We ran PBEsol on r2SCAN+rVV10 geometries on a shorted metal-insulator-metal capacitor with NiAl(110) electrodes and a wurtzite AlN(0001) dielectric (8 cation planes thick, CsCl-type NiAl strained to fit the film, abrupt single-domain model, polarized from bottom to top, with one N moved from the film's outermost layer into the electrode at the top interface, one per 42 Å², neutral cell) (remark: not checked against measurements; the electrode is strained by up to 6.0%; includes a slide or shear of the stack; includes the electrode's rearranging) and found that its N transfer energy from the film into the electrode is 4.03 eV.